Crystal; Symmetry; System; Method; Result
CaPd4In2; P42/mnm; (100) surface, 3.9 Å film; r2SCAN+rVV10; surface formation energy 1.45 J m-2
orthorhombic ordered Ta0.5Nb1.5Ru; Amm2; -; HSE06; bulk modulus K 243 GPa